DFT results

SbPS4 [C2221] by LDA → computed band gap 1.71 eV
SnSb3 [Pmm2], Bi substituting for Sb (next to 2 Sb and 4 Sn), 1 in 24 by SCAN+rVV10 (remark: doubtful: the cells may differ in a second way, such as a distortion that only some of them made, so their differences needn't come from the stated change) → density of states within about 0.4 eV of the Fermi level 0.470 states/eV per atom
Sc<sub>2</sub>CS(11-20) [P6<sub>3</sub>/mmc, #194], 3.4 Å thick by N12 → electron affinity 2.67 eV
Ti<sub>3</sub>Co<sub>2</sub>Cu intermetallic [P4/mmm, #123], (110) facet, 8.3 Å thick by SOGGA → density of states within about 0.2 eV of the Fermi level 1.054 states/eV per atom, spin polarisation near the Fermi level 12.52 %, largest spin moment on one atom 0.322 μB
BiTe<sub>2</sub>Br<sub>4</sub> [P-1, #2], sheet, 2-layer by r2SCAN+rVV10 → computed smallest direct gap 1.011 eV
SrRh<sub>4</sub>Ga<sub>6</sub> intermetallic [P-6m2, #187], neutral interstitial rhodium, simulation box of 33 atoms by PBEsol → largest shift of a host atom 0.623 Å
HfZrAuAg intermetallic [P4mm, #99], (110) facet, 7.3 Å thick by HSE06 → work function 4.28 eV
strontium orthovanadate [C2, #5] by rMS-RPBEl (remark: doubtful) → hole mass (harmonic mean over directions) 2.111 m_e
ScPtAgZn intermetallic [F-43m, #216], (110) facet, 9.0 Å thick by r2SCAN+rVV10+SOC → work function 4.17 eV
AgNCO [R-3], In substituting for Ag, 1 in 6 by HSE06 → computed widest gap near the Fermi level 3.745 eV, computed gap between filled and empty levels 3.745 eV
Rh<sub>2</sub>CuAl<sub>8</sub> intermetallic [C2/m, #12], (010) facet, 13.6 Å thick by LDA → density of states within about 0.2 eV of the Fermi level 0.294 states/eV per atom
nickel tantalum sulfide NiTa<sub>2</sub>S<sub>6</sub> [C2/m, #12] by rVV10 → formation energy -0.95 eV/atom
NbMo intermetallic [Pm-3m, #221], (110) facet, 13.6 Å thick by PBEsol → work function 4.59 eV
tetradymite-type Sb<sub>2</sub>SeTe<sub>2</sub> [R-3m, #166], lithium at the antimony position, on 1 of 14 sublattice sites by r2SCAN+SOC (remark: doubtful: it includes the strain energy of another functional's geometry) → substitution energy -0.95 eV
Mg<sub>2</sub>NiCu<sub>3</sub> intermetallic [R-3m, #166], zinc at the magnesium position, on 1 of 8 sublattice sites by r2SCAN → lattice constant a 4.830 Å, lattice constant c 12.06 Å, mean distance from the doped site to its 16 nearest neighbours 2.861 Å, change in volume per atom -1.182 %
nickel aluminum carbide Ni<sub>9</sub>Al<sub>3</sub>C [P4/mmm, #123] by vdW-DF-cx → density of states within about 0.4 eV of the Fermi level 0.607 states/eV per atom
Y6NiSb2 [P-62m], neutral Y vacancy (11-fold site), 27-atom cell by PBEsol → largest spin moment on one atom 0.000 μB
PtAu intermetallic [P6<sub>3</sub>/mmc, #194], (10-10) facet, 9.7 Å thick by HSE06 → computed band gap 0.00 eV [expt.: bulk Au0.5Pt0.5 (alloy): band gap 0 eV (metallic, no gap)]
tungsten chromium boride WCrB [Immm, #71], neutral tungsten-on-chromium antisite defect, pure-element reservoirs, 30-atom supercell by HSE06 (remark: doubtful: it includes the strain energy of another functional's geometry) → formation energy -0.01 eV
stannite copper cadmium tin selenide [I-42m, #121], palladium at the copper position, on 1 of 8 sublattice sites by Hartree-Fock (remark: doubtful) → net spin moment of the cell 1 μB, largest spin moment on one atom 0.907 μB
Cd3ZnS3Te [Cm] by HSE06 → computed smallest direct gap 1.187 eV
B2 PdMn, cadmium at the palladium position, on 1 of 16 sublattice sites by PET-OMat-S (machine-learned potential) (remark: not the ground state) → substitution energy 1.13 eV
wolframite-type scandium niobate [P2/c, #13], tantalum at the niobium position, on 1 of 4 sublattice sites by HSE06 (remark: doubtful: it includes the strain energy of another functional's geometry) → substitution energy -0.72 eV
4H-tin disulfide, tellurium at the tin position, on 1 of 18 sublattice sites by LDA → substitution energy 1.49 eV